Computed values

- attack of H₃PO₄(aq) that breaks the Si–N bond of Si(OH)₃-NHSi(NH₂)₃ (a cluster representing silicon nitride), extra explicit waters: 3, etchant: 1 M, mechanism: associative: r²SCAN-D4/SMD//B3LYP-D4 (remark: this method missed its lab check; in ωB97M-V/SMD it lies below a neighboring minimum, so is no barrier from that side) Gibbs free energy of TS2 (Si–N bond cleavage) relative to the separated reactants at 25 °C -13.7 kJ mol⁻¹
- β-Si₃N₄, complex of a substitutional B impurity at the Si site and a substitutional C impurity at the Si site (B_Si–C_Si), spin state with total moment 1 μB for defect charge 0 and 0 μB for defect charge -1, metastable form of the defect at charge -1: hybrid DFT (HSE06) (remark: the pair isn't bound at some charges; from an extrapolated curve; such barriers missed their lab check, and real ones can be far lower) classical barrier to hole trapping by the defect in charge state -1, from configuration-coordinate curves 0.20 eV
- alpha-Al₂O₃ in R3̄c, rhombohedral, complex of a substitutional Mg impurity at the Al site and a substitutional N impurity at the O site (Mg_Al–N_O), charge 0, spin 1, about C1 symmetry, nucleus: Al with 5 O at 1.83 to 1.96 Å and 1 N at 1.93 Å, 1.93 Å from the atom with the most spin: hybrid DFT (HSE06) (remark: the isotropic part lacks core polarization) ²⁷Al isotropic hyperfine coupling constant -17.0 MHz, b(²⁷Al) = (A∥ − A_iso)/2 2.06 MHz
- bare InAs(110), etch step *InBr2 + HBr(g) → *InBr2-Br + H (on 1 Br) (HBr splitting its H-Br bond; once the site has reacted with 2 HBr), 1.57 nm² cell: r²SCAN+rVV10 (remark: the reference surface relaxed to a lower form; the saddle covers only a later part of the step; the site starts with other ligands than the equation's; charges from the smooth valence density) Bader effective charge of the reacting As atom at the reaction's saddle point -0.74 e, Bader effective charge of the reacting In atom at the reaction's saddle point 1.11 e, Bader effective charge of the reacting Br atom at the reaction's saddle point -0.33 e, Bader effective charge of the reacting H atom at the reaction's saddle point 0.26 e
- the aqueous cleavage of the Si-O bond of Si(CH3)(OH)2-OH (a cluster model of a low-k organosilicate) by acid hydrolysis with H3O⁺, 3 further explicit waters, etchant at 1 mol/L, associative path: ωB97M-V/SMD//B3LYP-D4 (remark: this method missed its lab check; probably too high, as the hydronium must stay beside the bond) electronic energy ΔE of the prereaction complex referenced to the free reactants -39.5 kJ mol⁻¹, electronic energy of the first saddle point (Si–O bond making with H transfer) relative to the separated-reactant asymptote 11.0 kJ mol⁻¹, electronic energy of the adduct intermediate relative to the separated reactants -2.0 kJ mol⁻¹, E_elec(TS2, Si–O breaking and H transfer) − E_elec(separated reactants) 11.0 kJ mol⁻¹, electronic energy of the post-reaction complex with respect to the separated reactants -40.4 kJ mol⁻¹
- α-cristobalite SiO2(101) with 2.4 OSiMe3 and 2.4 OH per nm², surface Si atom (bonded to O and 2 C, and to Si of the adsorbate; 1.4 Å below the adsorbate-free surface's top heavy atom) beside reacted SiF2 (turned into CH3F2Si (with CH3 from the slab, on Si)), coverage 0.61 per nm²: r²SCAN on r²SCAN+rVV10 geometries (remark: one of several forms of this termination; other products may be lower) Si Bader charge (ground state) 2.47 e, Q_Bader of Si (final state, incl. core-hole charge) 1.34 e
- a-SiC:H with 42 at.% H (modeled as Si₄₀C₄₄H₆₀), reaction Si-H + HBr → Si-Br + H2 of one molecule with one Si-H bond, at one 1.5 Å Si–H bond selected for a low transition-state energy, attacked Si coordinated by 1 H and 3 C, leaving H by 1 Si: rev-vdW-DF2 on r²SCAN+rVV10 geometries (remark: the same calculation in r2SCAN+rVV10 missed its lab check on reaction energies; the glass is a bond-switching model) E(reacted glass) + E(gas-phase by-product) − E(pristine glass) − E(gas-phase reactant) -0.57 eV
- surface reaction SiI₃N(C(CH₃)(NCH(CH₃)₂))(CH(CH₃)₂)(ads) → iPr-amd(ads) + SiI₃(ads) on the Co/Si termination of CoSi₂(110), iPr-amd: N,N'-diisopropylacetamidinate: r²SCAN+rVV10//rev-vdW-DF2 (remark: the same calculation in rev-vdW-DF2 missed its lab check; a lower, chelated state may have been missed) forward activation barrier from the adsorbed reactant 1.29 eV
- F interstitial defect in amorphous InGaZnO₄, cooling rate = 3 K/ps, at a site where it rests at charge -1 as a fluoride ion, with F bonded to Zn at 2.04 Å, In at 2.23 Å, Zn at 2.30 Å, In at 2.43 Å, Fermi level at the conduction band minimum, against ½F2: HSE06 (relaxed in HSE06) (remark: a learned potential made the glass; not checked against measurements; one site in one model; includes a lasting rearrangement of the glass) defect formation energy, q = -1 -3.15 eV
- α-BeO, substitutional Au impurity at the Be site (Au_Be): DD-RSH-CAM (remark: the carriers may be the host's own; a charge may not be stable; a further charge may be stable; this method missed its lab check) maximum stable charge state 3 e
- amorphous indium gallium zinc oxide with an atomic ratio of In:Ga:Zn = 1:4:1, Ga atom (bonded to 6 O at 1.88 to 2.20 Å), defect-free quenched configuration #7: r²SCAN with semicore states (remark: such values missed their lab check; a learned potential made the glass; the sign means little, as η is near 1) NQCC C_Q for Ga-71 -20.4 MHz
- reaction of Mo(OH)₃F₃ with H₂O to form Mo(OH)₄F₂ and HF in the gas phase: transition-state theory with Eckart tunneling on r²SCAN-D4//ωB97X-D3(BJ) (remark: the same calculation in ωB97M-V missed its lab check on rates) base-10 logarithm of the limiting high-pressure rate constant k∞ in cm³ molecule⁻¹ s⁻¹ at 100 °C -19.5, base-10 logarithm of the limiting high-pressure rate constant k∞ in cm³ molecule⁻¹ s⁻¹ at 200 °C -18.4, base-10 logarithm of the limiting high-pressure rate constant k∞ in cm³ molecule⁻¹ s⁻¹ at 300 °C -17.6, base-10 logarithm of the limiting high-pressure rate constant k∞ in cm³ molecule⁻¹ s⁻¹ at 400 °C -17.1